Simulation summary

With DD-PBE0, we obtain for F at an interstitial site in amorphous Ga-Zn oxide (Ga:Zn = 1:1 at. ratio) (remark: a learned potential made the glass; not checked against measurements; a lower hop is often missed; one hop doesn't show how mobile it is) a standard deviation across sites of the lowest single-hop activation energy of F, charge -1 of 0.48 eV.
Calculations on the reaction CH₃CHCH₂* → CH₂CHCH₂* + H* on Si-terminated IrSi(011) (axes b < a < c) precovered with 5.1 Cl per nm² (simulation cell of 1.57 nm² in the surface plane) with harmonic transition-state theory on rev-vdW-DF2 (remark: this method missed its lab check on clean surfaces' barriers; the layer rearranges into a higher form than its reference, and a lower one may exist; any barrier to entering the layer is left out) yield a log10 of the reactive sticking probability at 300 °C, assuming no blocking by the layer of -3.6.
Calculations on Au on Si's site next to interstitial C in diamond cubic Si [Fd-3m] (net spin 2 μB at charge +1 and 1 μB at charge 0) with DFT-r2SCAN (remark: the same atoms are lower as another defect; the spin is unsure; such values missed their lab check) yield a luminescence band width at 0 K for capture of an electron by the defect with charge +1 of 0.09 eV.
Calculations on Ag on Si's site in alpha-quartz SiO2 [P3221] with DFT-HSE06 (remark: a further charge may be stable; the carriers may be the host's own; a charge may not be stable) yield a maximum stable charge state of 3 e.
With DD-PBE0 on HSE06 geometries, we obtain for the Ge_Zr–V_O complex in monoclinic ZrO₂ [P2₁/c] (charge +1, spin 1/2, on the O site with 3 Zr at a mean 2.09 Å, about C1 symmetry, nucleus: Ge with 4 O at 1.82 to 2.09 Å, part of the defect and with the most spin) (remark: this charge is never the stable one; the isotropic part lacks core polarization) an isotropic ⁷³Ge hyperfine constant of -878 MHz and an anisotropic ⁷³Ge hyperfine coupling constant b (A∥ = a + 2b) of -13.8 MHz.
With HSE06 on r2SCAN geometries, we obtain for an O atom (bonded to 4 Zn; 3.95 Å from the defect) at interstitial H (charge +1; as a hydroxyl; nearest metals Zn at 2.4 Å, Zn at 2.4 Å, Zn at 2.6 Å, Zn at 2.6 Å and In at 2.7 Å) in amorphous In-Zn oxide (In:Zn = 1:5) (remark: such values missed their lab check; a learned potential made the glass) a C_Q (e²qQ/h) of ¹⁷O of -2.96 MHz.
With r2SCAN with half a core hole, we obtain for an O atom (neighbours Ga at 1.87 Å (which has 4 O), Ga at 1.94 Å (3 O), In at 2.21 Å (6 O); 3.27 Å from the defect) at an O vacancy (charge 0; the missing O was bonded to 2 In and 2 Ga; nearest metals Ga at 1.5 Å, Ga at 1.7 Å, In at 2.5 Å, In at 2.7 Å and In at 3.6 Å) in indium gallium oxide (amorphous, 3 In per 1 Ga) (broadening of 1 eV, energy axis shifted so the ZnO peak matches experiment) (remark: not checked against measurements; a learned potential made the glass) an absolute height of the 1st of 4 peaks in the oxygen K-edge absorption spectrum of 1.02 Mb, an O K-edge absorption cross section at the 2nd of 4 peaks of 1.00 Mb, a σ_peak (O K-edge XAS, peak 3 of 4) of 0.87 Mb and a σ_peak (O K-edge, peak 4 of 4) of 0.45 Mb.
With DFT-r2SCAN, we obtain for vacancy-mediated calcium diffusion in tantalum carbide TaC [Fm3̄m] (on the Ta sublattice, in a pair with one Ta vacancy) a calcium Bader net charge in the minimum-energy state of 1.26 e, a local magnetic moment on Ca in the most stable configuration of 0 μB, a defect-induced volume change upon relaxation, lowest-energy state of 2.8 Å³ and a shortest Ca-C distance in the lowest-energy state of 2.32 Å.
Calculations on a recoil event initiated on the antimony sublattice of Sb₂Te₃ (quintuple-layer tetradymite, 6 bonded Te, 140 atoms at 0 K with the r2SCAN+rVV10 lattice, PKA direction roughly 3° from [0001̄], 49° from pointing at a bonded neighbour, its line passing 2.3 Å from the Sb atom 4.0 Å ahead, a single 5.76 eV recoil event) with r2SCAN molecular dynamics (remark: an atom ends near the limit at which its site counts as vacant) yield a final N_vac(Sb) of 1 and a final N_vac(Te) of 0.00.
With rev-vdW-DF2//r2SCAN+rVV10, we obtain for the etch step *Ga + *OH + HBr(g) → *Ga-Br + H2O(g) (HBr turning OH into H2O) on GaN(0001) with a mixed termination of 75% Ga–OH and 25% Ga–H₂O (lateral cell area of 1.05 nm²) (remark: not checked against measurements; a better way to the gas may need less; other bonds change too; the polar slab has an unscreened field; the surface is metastable, as it has a lower form) an E_des of the gaseous product of 0.09 eV.
With HSE06 on r2SCAN geometries, we obtain for SiC [P6₃mc] (WZ, (101̄0)[1̄21̄0] shear loading, other σ_ij = 0) (remark: on a coarse k-mesh that may miss the band edges) an E_g at the highest stress reached with r2SCAN of 0.00 eV.
Calculations on the Y_Al–Nᵢ complex in w-AlN (charge +2, spin 1/2, about C1 symmetry, nucleus: Y with 6 N at 2.11 to 3.10 Å, part of the defect, 2.35 Å from the atom with the most spin) with DFT-HSE06 (remark: the isotropic part lacks core polarization) yield a ⁸⁹Y HFC principal value (smallest in magnitude) of 2.42 MHz, an intermediate-magnitude principal value of the ⁸⁹Y hyperfine tensor of 3.97 MHz and a ⁸⁹Y hyperfine A-tensor eigenvalue of largest magnitude of 4.51 MHz.
With DFT-PBEsol, we obtain for polar orthorhombic (Pca21) Hf0.5Zr0.5O2 with Sc on 6.25% of the cation sites and W on 3.12% of the cation sites (stress-free, one quasi-random Zr15Hf14Sc2WO64 cell, lowest unconstrained path found for polarization reversal in 32 formula units) (remark: not checked against measurements) a polarization reversal barrier of 43.7 meV per formula unit.
Calculations on Si on Hf's site next to Ti on Hf's site in HfSiO4 [I41/amd] (in its lowest form at each charge) with DFT-HSE06 (remark: the supercell may bias an open shell's anisotropy; not checked against measurements) yield a strain derivative of the defect formation energy, dE_f/dε, for biaxial tension in the (001) plane, q = -1, E_F at the VBM of 352 meV/%, a minimum ∂E_form/∂ε over orientations, uniaxial tension along [100] with lateral relaxation, charge state -1, Fermi level at E_v of 104 meV/% and a maximum strain derivative of the defect formation energy over orientations, uniaxial tension along [100], charge state -1, Fermi level at the VBM of 231 meV/%.
With DFT-HSE06, we obtain for Ga on Al's site next to La on Al's site in α-Al2O3 [R-3c] (charge +1, spin 1/2, about C1 symmetry, nucleus: Al with 6 O at 1.79 to 2.04 Å, 2.0 Å from the atom with the most spin) an e²qQ/h of ²⁷Al of 5.48 MHz, an EFG asymmetry (V_xx − V_yy)/V_zz of 0.65, a spin-up minus spin-down electron count in the atom's Voronoi cell of -0.007 electrons, a site-projected net spin of s character (PAW sphere) of -0.002 electrons, a p-projected spin magnetization within the atom's PAW sphere of -0.003 electrons and an atomic d spin population ρ_d (PAW sphere) of -0.002 electrons.
Calculations on an O atom (bonded to 1 Ga and 3 Zn; 2.80 Å from the defect) at an O vacancy holding two H (charge +2; as one H on metal and a hydroxyl; the missing O was bonded to 1 Ga and 3 Zn; nearest metals Ga at 1.7 Å, Zn at 2.1 Å, Zn at 2.1 Å, Zn at 2.3 Å and Zn at 3.4 Å) in amorphous Ga-Zn oxide (Ga:Zn = 1:5) with LAK on r2SCAN geometries (remark: such values missed their lab check; a learned potential made the glass) yield a C_Q (e²qQ/h) of ¹⁷O of 1.80 MHz.
With ωB97X-D3(BJ), we obtain for the reactant complex of the gas-phase oxidative addition MoHCp(CO)2 + CH3OH → MoH2(CH3O)Cp(CO)2 (multiplicity = 1) an entropy difference ΔS vs. free reactants (298 K, 1 bar) of -163.5 J/(mol K) and a net Hirshfeld charge on the first reactant moiety of -0.19 e.
With r2SCAN molecular dynamics, we obtain for the recoil ejection of TiH from the surface of H/TiN(100) at a coverage of 5.6 atoms/nm² on the initially bare surface (Ti at z_top − 2.37 Å (z_top = highest atom), TiH kicked as one unit along the outward normal with its shared ligands, bonded to the surface via 4 Ti-N and 3 H-Ti, A = 0.71 nm², T = 0 K, 9.044 eV recoil, single trajectory) a sphere-integrated magnetic moment on the TiH fragment after 8.8 fs of 0.72 μB, a sphere-integrated magnetic moment on the TiH fragment after 19.3 fs of 1.25 μB, a sphere-integrated magnetic moment on the TiH fragment after 29.8 fs of 1.63 μB, a sphere-integrated magnetic moment on the TiH fragment after 41.78 fs of 1.80 μB, a sphere-integrated magnetic moment on the TiH fragment after 57.89 fs of 2.13 μB and a sphere-integrated magnetic moment on the TiH fragment after 77.25 fs of 2.28 μB.
With DFT-r2SCAN, we obtain for the Al_Hf–W_Hf complex in baddeleyite-type HfO₂ (ground-state configuration in each charge state) (remark: not checked against measurements) a relaxation volume of the defect with charge 0 of -8.6 Å³.
Calculations on interstitial O in amorphous In-Ga-Zn oxide (In:Ga:Zn = 3:2:1) (mean over sites) with HISS + transition-state theory with r2SCAN prefactors (remark: a learned potential made the glass; not checked against measurements; it may sooner change its charge at some sites; a lower hop is often missed) yield a log10 of the excess oxide-ion jump frequency per second via the lowest-barrier path, q = -2, at 100 °C of 1.5, a log10 of the excess oxide-ion jump frequency per second via the lowest-barrier path, q = -2, at 250 °C of 4.7 and a log10 of the excess oxide-ion jump frequency per second via the lowest-barrier path, q = -2, at 400 °C of 6.5.
With r2SCAN ΔSCF on r2SCAN+rVV10 geometries, we obtain for a C atom (bonded to 3 H and Pt, and to Ta of the surface) of intact adsorbed Pt(MeCp)Me3 on distorted cubic TaN(100) without adsorbates (surface coverage 0.65 nm⁻²) (remark: its lab check passed, but had no case like this; the thin slab distorts; the surface is metastable, as it has a lower form; partly dissociated, with a bond stretched by over 18%; the slab is probably too thin, so it may be 0.4 eV off) a C 1s BE (vs. E_F, one-point calibration to experiment) of 284.05 eV.
With r2SCAN on r2SCAN+rVV10 geometries, we obtain for 2H-phase WS₂ (P63/mmc) with 6.25% substitution of I for S (dopant density 2.3×10²¹ cm⁻³) (bulk layered material, ordered neutral dopants, lattice constants fixed at pristine r2SCAN+rVV10 values, SOC neglected) (remark: the same calculation in HSE06 missed its lab check; the sampled k-points may miss some valleys) an optical effective mass of the undoped host with the same number of electrons added in a jellium background of 0.640 m_e and a bare plasma frequency ω_p of the dopant-free host with equally many electrons in jellium of 2.23 eV.
Calculations on vanadium on the arsenic site in monoclinic As₂Se₃ (Wyckoff position 4e, coordinated by 3 Se at 2.42 Å on average) with DD-RSH-CAM (remark: less sure for a partly filled d or f shell; this method missed its lab check) yield a charge-state transition level (+/0) referenced to the VBM of 0.18 eV, a charge-state transition level (+/0) under the CBM of 1.98 eV, a charge-state transition level (0/-) referenced to the VBM of 1.07 eV and a charge-state transition level (0/-) under the CBM of 1.09 eV.
Calculations on selenium-doped 4H-SiC (P6_3mc) containing 3.0×10²¹ cm⁻³ of substitutional Se_C (6.25% of that sublattice) (ordered array of neutral impurities on hexagonal (h) sites, 4 nearest-neighbor Si, pure host's r2SCAN lattice, local symmetry 3m, spin-orbit coupling neglected) with DFT-r2SCAN (remark: not checked against measurements; the structure may be peculiar to so small a cell; another form is close in energy, and other methods may prefer it) yield an energy of the lowest VBM-derived level in the doped crystal relative to the undoped VBM of -0.471 eV, a share of the valence-band-edge spectral weight in the lowest split level of 28 %, a dopant-induced energy shift of the second-lowest-lying state split from the valence-band edge of 0.200 eV and a spectral weight of the second-lowest VBM-derived level of 67 %.